Relaxed structures from a DFT study of the ligand transfer F* + Zn(acac)2 → acac* + ZnF(acac), which hands acac to a top La atom (originally bonded to 9 F) on LaF3(0001)

They can include metastable forms and reference structures, such as a clean host or a free molecule. Learned potentials proposed many of the starting structures, and made any amorphous part.

A slab (C10F81H14La27O4Zn), relaxed in r2SCAN+rVV10 with the first 24 atoms held:
137
Lattice="12.3864 0 0 6.1932 10.727 0 0 0 30" pbc="T T F"
F 9.851 0.834 6.003
F 6.738 0.966 6.004
F 1.99 1.778 6.003
F 3.66 4.408 6.004
F 12.938 4.535 6
F 8.18 5.353 6.004
F 9.845 7.982 6
F 6.738 8.114 6.003
F 14.376 8.937 6
F 10.323 3.577 6.57
F 16.513 7.152 6.57
F 10.322 10.725 6.57
F 0 0 7.025
F 6.193 3.575 7.03
F 12.386 7.151 7.018
La 8.314 2.275 7.205
La 4.007 2.389 7.205
La 12.455 2.486 7.204
La 14.505 5.848 7.205
La 10.198 5.968 7.205
La 6.259 6.062 7.205
La 8.312 9.424 7.204
La 16.392 9.543 7.204
La 12.455 9.638 7.205
F 14.451 3.581 8.007
F 8.262 7.15 8.004
F 14.447 10.723 8.009
F 2.26 0.893 8.42
F 5.831 1.152 8.415
F 10.481 1.507 8.399
F 8.47 4.475 8.417
F 12.026 4.738 8.419
F 4.278 5.098 8.421
F 14.657 8.049 8.412
F 5.844 8.323 8.404
F 10.472 8.67 8.417
F 8.14 2.114 9.591
F 12.666 2.407 9.616
F 3.955 2.622 9.6
F 14.295 5.733 9.615
F 6.494 6 9.591
F 10.189 6.212 9.62
F 8.143 9.268 9.619
F 12.657 9.513 9.616
F 16.361 9.76 9.608
F 4.121 0.017 10.408
F 10.315 3.572 10.389
F 4.14 7.14 10.4
F 6.2 3.58 10.727
La 6.197 1.154 10.827
La 10.29 1.209 10.816
La 4.09 4.773 10.832
La 8.294 4.799 10.83
La 6.205 8.301 10.821
La 14.498 8.348 10.837
La 10.279 8.386 10.849
F 6.199 10.722 10.783
La 2.094 1.226 10.866
La 12.372 4.713 10.856
F 12.378 7.15 10.937
F 14.435 10.705 11.248
F 14.445 3.603 11.269
F 8.279 7.149 11.282
F 8.361 2.642 12.039
F 5.944 5.913 12.03
F 4.314 2.2 12.059
F 12.087 2.367 12.093
F 10.43 5.656 12.086
F 14.634 6.187 12.078
F 16.681 9.273 12.078
F 12.06 9.581 12.082
F 8.403 9.806 12.11
F 9.933 0.839 13.158
F 1.973 1.741 13.219
F 6.673 8.176 13.203
F 6.511 1.174 13.262
F 4.001 4.536 13.309
F 12.709 4.785 13.319
F 8.127 5.032 13.305
F 10.138 8.028 13.325
F 14.266 8.624 13.287
F 4.056 0.018 13.745
F 10.367 3.486 13.714
F 16.537 7.211 13.661
La 8.375 2.346 14.422
La 6.118 6.061 14.409
F 6.22 10.716 14.382
La 4.115 2.331 14.491
La 10.301 5.763 14.48
La 14.593 6.041 14.47
La 16.433 9.515 14.481
La 12.247 9.632 14.469
La 12.414 2.468 14.568
La 8.322 9.409 14.554
F 6.221 3.593 14.683
F 12.379 7.149 14.775
F 14.492 3.679 15.13
F 14.368 10.696 15.114
F 8.282 7.028 15.177
F 2.395 0.934 15.512
F 10.379 1.467 15.527
F 5.759 8.214 15.558
F 5.676 0.954 15.686
F 8.823 4.26 15.74
F 4.234 5.488 15.721
F 15.005 8.013 15.729
F 11.792 4.482 15.761
F 10.364 8.998 15.765
O 12.724 1.759 17.167
H 6.278 3.03 17.16
O 7.64 9.869 17.16
O 3.708 2.318 17.28
H 5.23 4.42 17.405
Zn 2.176 1.048 17.497
H 10.53 2.893 17.626
C 11.766 1.164 17.796
H 7.084 7.524 17.753
C 6.564 9.587 17.79
C 5.637 3.53 17.89
C 17.941 10.523 18.087
C 4.508 2.613 18.239
H 5.392 7.835 18.239
C 10.66 2.041 18.291
C 6.42 8.187 18.304
H 9.723 1.496 18.398
H 17.09 10.156 18.647
H 6.232 3.808 18.757
H 10.95 2.423 19.275
O 2.466 0.763 19.392
H 6.723 8.183 19.356
C 4.4 2.143 19.551
C 3.43 1.264 20.053
H 5.157 2.48 20.245
C 3.502 0.843 21.493
H 9.822 10.486 21.536
H 2.553 1.072 21.981
H 4.316 1.322 22.031

A slab (C10F81H14La27O4Zn), relaxed in r2SCAN+rVV10 with the first 24 atoms held:
137
Lattice="12.3864 0 0 6.1932 10.727 0 0 0 30" pbc="T T F"
F 9.851 0.834 6.003
F 6.738 0.966 6.004
F 1.99 1.778 6.003
F 3.66 4.408 6.004
F 12.938 4.535 6
F 8.18 5.353 6.004
F 9.845 7.982 6
F 6.738 8.114 6.003
F 14.376 8.937 6
F 10.323 3.577 6.57
F 16.513 7.152 6.57
F 10.322 10.725 6.57
F 0 0 7.025
F 6.193 3.575 7.03
F 12.386 7.151 7.018
La 8.314 2.275 7.205
La 4.007 2.389 7.205
La 12.455 2.486 7.204
La 14.505 5.848 7.205
La 10.198 5.968 7.205
La 6.259 6.062 7.205
La 8.312 9.424 7.204
La 16.392 9.543 7.204
La 12.455 9.638 7.205
F 8.257 0 8.028
F 14.45 3.577 8.037
F 8.257 7.15 8.038
F 2.291 0.926 8.39
F 5.844 1.125 8.416
F 10.442 1.524 8.409
F 8.49 4.492 8.41
F 12.043 4.704 8.393
F 4.243 5.105 8.412
F 14.68 8.073 8.41
F 5.836 8.282 8.401
F 10.445 8.679 8.4
F 8.067 2.183 9.614
F 12.632 2.308 9.606
F 4.072 2.643 9.61
F 14.243 5.801 9.617
F 6.446 5.874 9.593
F 10.293 6.225 9.586
F 8.052 9.371 9.588
F 12.647 9.448 9.62
F 16.441 9.795 9.618
F 10.31 3.581 10.326
F 4.134 7.144 10.33
F 10.327 10.724 10.309
La 2.11 1.188 10.811
La 10.3 1.236 10.839
La 12.358 4.741 10.815
La 8.281 4.767 10.827
La 6.17 8.315 10.82
La 14.495 8.316 10.849
La 10.321 8.379 10.821
La 6.156 1.164 10.858
La 4.122 4.801 10.862
F 12.367 0 11.024
F 6.205 3.567 11.023
F 12.391 7.163 11.059
F 14.444 3.581 11.21
F 8.266 7.158 11.182
F 14.446 10.718 11.268
F 10.262 5.673 12.02
F 8.567 9.637 12.03
F 4.075 2.043 12.084
F 8.537 2.535 12.074
F 12.109 2.606 12.075
F 14.783 6.088 12.109
F 5.986 6.167 12.051
F 16.481 9.173 12.081
F 12.085 9.735 12.084
F 1.534 1.066 13.134
F 4.548 4.364 13.191
F 12.523 5.283 13.178
F 6.39 8.587 13.247
F 10.409 0.875 13.284
F 6.415 1.425 13.315
F 7.998 4.838 13.291
F 10.437 8.076 13.287
F 14.092 8.395 13.321
F 10.383 3.563 13.697
F 4.074 0.091 13.753
F 4.103 7.077 13.79
F 14.452 3.607 14.411
La 10.365 5.847 14.399
La 8.289 9.652 14.413
La 12.331 2.326 14.484
La 8.409 2.454 14.476
La 6.145 5.986 14.486
La 16.511 9.366 14.472
La 12.211 9.631 14.484
La 4.214 2.371 14.572
La 14.369 6.078 14.561
F 8.287 7.171 14.746
F 14.447 10.724 14.844
F 6.316 3.562 15.097
F 12.287 7.246 15.146
F 18.503 10.665 15.069
F 2.302 1.106 15.514
F 12.074 4.488 15.539
F 4.081 5.143 15.495
F 10.331 1.829 15.737
F 8.927 4.493 15.715
F 5.722 8.031 15.683
F 10.177 9.088 15.736
F 5.659 0.842 15.765
F 15.014 8.055 15.768
O 3.745 2.975 17.164
O 14.443 5.269 17.161
H 7.817 7.49 17.208
O 5.918 5.633 17.277
H 8.511 5.887 17.402
Zn 4.062 4.924 17.488
H 3.599 0.509 17.627
H 12.129 5.969 17.733
C 2.746 2.456 17.794
C 13.651 4.481 17.785
C 7.94 6.666 17.914
C 13.943 3.136 18.08
H 11.546 4.355 18.235
C 2.938 1.06 18.295
C 12.369 5.067 18.292
C 6.589 6.124 18.255
H 1.992 0.535 18.417
H 13.193 2.59 18.639
H 8.481 7.018 18.789
H 3.426 1.121 19.274
H 12.516 5.341 19.342
O 3.974 5.238 19.401
C 6.15 6.187 19.581
C 4.909 5.767 20.081
H 6.837 6.623 20.293
C 4.609 5.95 21.541
H 16.149 6.633 21.642
H 4.298 4.994 21.965
H 5.456 6.343 22.1

A slab (C10F81H14La27O4Zn), relaxed in r2SCAN+rVV10 with the first 24 atoms held:
137
Lattice="12.3864 0 0 6.1932 10.727 0 0 0 30" pbc="T T F"
F 9.851 0.834 6.003
F 6.738 0.966 6.004
F 1.99 1.778 6.003
F 3.66 4.408 6.004
F 12.938 4.535 6
F 8.18 5.353 6.004
F 9.845 7.982 6
F 6.738 8.114 6.003
F 14.376 8.937 6
F 10.323 3.577 6.57
F 16.513 7.152 6.57
F 10.322 10.725 6.57
F 0 0 7.025
F 6.193 3.575 7.03
F 12.386 7.151 7.018
La 8.314 2.275 7.205
La 4.007 2.389 7.205
La 12.455 2.486 7.204
La 14.505 5.848 7.205
La 10.198 5.968 7.205
La 6.259 6.062 7.205
La 8.312 9.424 7.204
La 16.392 9.543 7.204
La 12.455 9.638 7.205
F 8.26 0.001 8.007
F 2.065 3.573 8.003
F 8.255 7.153 8
F 2.275 0.89 8.425
F 5.832 1.166 8.409
F 10.475 1.521 8.411
F 8.459 4.473 8.406
F 12.027 4.743 8.425
F 4.286 5.094 8.427
F 14.654 8.047 8.413
F 5.834 8.312 8.406
F 10.476 8.663 8.412
F 8.128 2.134 9.602
F 12.675 2.384 9.607
F 3.966 2.624 9.618
F 14.326 5.692 9.611
F 6.493 5.993 9.607
F 10.136 6.202 9.608
F 8.123 9.269 9.61
F 12.675 9.56 9.601
F 16.378 9.778 9.599
F 4.131 -0.001 10.391
F 10.327 3.585 10.394
F 16.507 7.144 10.405
La 6.187 1.154 10.83
La 10.293 1.221 10.826
F 6.19 3.585 10.815
La 8.3 4.796 10.821
F 12.377 7.152 10.772
La 6.187 8.294 10.817
La 10.279 8.363 10.833
La 14.479 8.361 10.834
La 2.114 1.223 10.862
La 12.394 4.726 10.864
La 4.067 4.779 10.865
F 6.205 10.723 10.862
F 8.268 0.003 11.274
F 14.436 3.568 11.291
F 8.25 7.159 11.304
F 16.647 9.291 12.043
F 4.275 2.133 12.089
F 12.098 2.404 12.06
F 8.411 2.635 12.055
F 10.478 5.73 12.07
F 5.893 5.952 12.068
F 14.547 6.212 12.077
F 12.108 9.521 12.059
F 8.449 9.787 12.07
F 6.589 1.123 13.225
F 8.135 5.13 13.235
F 10.16 0.924 13.273
F 1.912 1.505 13.322
F 3.775 4.426 13.275
F 12.717 4.739 13.319
F 10.138 8.059 13.276
F 6.553 8.328 13.253
F 14.308 8.672 13.258
F 4.175 0.03 13.693
F 10.281 3.591 13.68
F 4.127 7.15 13.65
La 8.317 2.398 14.445
La 6.192 6.108 14.436
La 16.477 9.419 14.417
La 12.228 2.435 14.495
La 10.287 5.846 14.475
La 14.573 5.979 14.54
La 8.428 9.562 14.455
La 12.35 9.644 14.459
La 4.074 2.289 14.565
F 6.175 3.604 14.552
F 6.198 10.706 14.627
F 12.397 7.162 14.675
F 8.299 7.192 15.122
F 14.485 10.719 15.083
F 14.341 3.533 15.178
F 4.314 5.381 15.568
F 2.626 0.755 15.733
F 5.797 1.024 15.655
F 10.247 1.837 15.696
F 8.621 4.456 15.658
F 11.793 4.52 15.736
F 5.652 8.124 15.688
F 14.955 8.051 15.674
F 10.443 8.962 15.689
H 6.062 10.192 16.986
O 12.842 2.049 17.071
H 10.75 0.372 17.164
O 3.734 3.125 17.159
H 6.477 3.692 17.17
O 14.463 5.458 17.214
Zn 14.144 3.495 17.342
C 11.668 0.071 17.676
H 15.134 7.929 17.837
C 4.49 3.878 17.873
C 12.423 1.31 18.044
H 5.928 2.323 18.129
C 5.899 3.41 18.058
C 15.353 5.843 18.068
C 4.09 5.097 18.437
H 17.614 10.202 18.551
C 15.146 7.201 18.651
H 6.377 3.873 18.919
H 4.783 5.57 19.119
H 14.16 7.229 19.121
O 13.831 3.604 19.289
C 12.606 1.58 19.398
H 15.91 7.462 19.38
C 13.246 2.701 19.953
H 12.18 0.868 20.09
C 13.251 2.88 21.445
H 12.763 3.826 21.686
H 1.898 2.958 21.789
H 12.75 2.07 21.969

A slab (C5F80H7La27O2), relaxed in r2SCAN+rVV10 with the first 24 atoms held:
121
Lattice="12.3864 0 0 6.1932 10.727 0 0 0 30" pbc="T T F"
F 9.851 0.834 6.003
F 6.738 0.966 6.004
F 1.99 1.778 6.003
F 3.66 4.408 6.004
F 12.938 4.535 6
F 8.18 5.353 6.004
F 9.845 7.982 6
F 6.738 8.114 6.003
F 14.376 8.937 6
F 10.323 3.577 6.57
F 16.513 7.152 6.57
F 10.322 10.725 6.57
F 0 0 7.025
F 6.193 3.575 7.03
F 12.386 7.151 7.018
La 8.314 2.275 7.205
La 4.007 2.389 7.205
La 12.455 2.486 7.204
La 14.505 5.848 7.205
La 10.198 5.968 7.205
La 6.259 6.062 7.205
La 8.312 9.424 7.204
La 16.392 9.543 7.204
La 12.455 9.638 7.205
F 2.061 3.571 7.998
F 8.257 7.156 8.002
F 14.455 10.725 7.997
F 2.268 0.891 8.418
F 5.834 1.175 8.427
F 10.483 1.52 8.417
F 8.454 4.466 8.414
F 12.021 4.735 8.419
F 4.291 5.086 8.423
F 14.654 8.045 8.406
F 5.829 8.319 8.418
F 10.477 8.667 8.414
F 8.149 2.095 9.605
F 12.672 2.389 9.618
F 3.935 2.62 9.617
F 14.332 5.675 9.591
F 6.488 6.005 9.608
F 10.135 6.195 9.599
F 8.117 9.293 9.617
F 12.691 9.578 9.594
F 16.361 9.783 9.608
F 4.145 0.006 10.404
F 10.31 3.586 10.427
F 16.507 7.14 10.399
F 6.19 3.577 10.696
F 12.388 7.155 10.73
La 10.284 1.217 10.837
La 12.395 4.725 10.842
La 8.278 4.806 10.835
La 10.277 8.359 10.823
La 14.486 8.366 10.812
La 2.112 1.209 10.851
La 6.205 1.16 10.855
La 4.087 4.774 10.852
La 6.18 8.291 10.851
F 6.196 10.724 10.892
F 2.057 3.562 11.316
F 8.253 7.178 11.275
F 14.454 10.721 11.314
F 14.546 6.178 12.026
F 12.109 9.505 12.033
F 4.279 2.148 12.086
F 12.088 2.416 12.077
F 8.355 2.606 12.055
F 10.506 5.773 12.057
F 5.904 5.953 12.073
F 16.615 9.286 12.059
F 8.468 9.78 12.086
F 8.175 5.29 13.192
F 14.273 8.555 13.24
F 10.165 0.911 13.283
F 6.558 1.016 13.319
F 1.889 1.458 13.307
F 3.827 4.495 13.294
F 12.689 4.737 13.292
F 10.177 8.09 13.29
F 6.517 8.384 13.282
F 4.144 7.138 13.625
F 4.182 0.04 13.748
F 10.235 3.592 13.656
F 6.244 3.57 13.81
La 8.323 2.348 14.438
La 14.545 5.999 14.433
La 12.324 9.519 14.412
La 4.113 2.346 14.51
La 12.261 2.501 14.47
La 10.202 5.863 14.452
La 6.12 5.961 14.509
La 16.505 9.377 14.456
La 8.392 9.6 14.48
F 12.342 7.102 14.719
F 12.382 0.017 14.788
F 14.412 3.578 15.103
F 8.231 7.196 15.114
F 14.478 10.679 15.063
F 8.439 4.453 15.582
F 2.641 0.851 15.737
F 10.328 1.854 15.699
F 11.69 4.505 15.702
F 4.069 5.554 15.69
F 5.615 8.042 15.697
F 14.865 8.043 15.659
F 10.385 8.921 15.709
O 5.752 0.843 15.904
O 5.65 3.539 16.223
C 6.099 0.848 17.147
H 13.463 9.792 17.26
C 6.072 3.309 17.392
H 11.733 9.576 17.595
H 7.381 4.907 17.808
C 12.59 10.237 17.754
C 6.241 2.005 17.906
H 5.679 5.261 18.131
C 6.454 4.497 18.221
H 12.807 10.3 18.818
H 6.571 1.899 18.929
H 6.619 4.249 19.268
